DFT results

TiCoAl2 (space group Fm-3m, #225)
functional: MACE-MPA-0 (machine-learned potential)
remark: without LO-TO splitting
top optical phonon: 337 cm⁻¹

Sn3C2Ge (space group Pm, #6)
functional: PET-OMat-S (machine-learned potential)
remark: without LO-TO splitting
top optical phonon: 547 cm⁻¹

Nb6InSn (space group Pm-3, #200)
functional: MACE-MPA-0 (machine-learned potential)
remark: without LO-TO splitting
top optical phonon: 120 cm⁻¹

LiPd2Sn2 (space group P4/nmm, #129)
functional: SevenNet-0 (machine-learned potential)
remark: without LO-TO splitting
top optical phonon: 206 cm⁻¹